First-principles data

Compound, Case, Method, Remark, ΔBE_initial(In 3d5/2) vs. In bonded to 3 Cl in InCl₃(g) [eV]
Si(100)-(2×1) with one OH and one H coadsorbed on each dimer in a non-alternating arrangement along the row, "In atom (bonded to 3 Cl, and to O of the surface) of intact adsorbed InCl3, surface coverage 0.85 nm⁻²", r²SCAN ΔSCF on r²SCAN+rVV10 geometries, "not checked against measurements; the surface is metastable, as it has a lower form", -1.35